Computed values

BaPt2Zn2 (I4/mmm) was studied in vdW-DF3-opt2, where its cell volume per atom equals 21 Å^3/atom. CdHg3Te4 (R3m) (at 1.5 GPa) was studied in r²SCAN, where its softest optical mode frequency at q = 0 (negative if unstable) equals 16.00 cm⁻¹. V5Mo2 (I4/mmm) was studied in PET-OMAD-S (machine-learned potential), where its cell volume per atom equals 14 Å^3/atom. Within PBEsol, Ba2CrTaO6 (Fm-3m) (remark: not the ground state) is found to have a net magnetic moment μ of 0.3 Bohr magnetons per atom.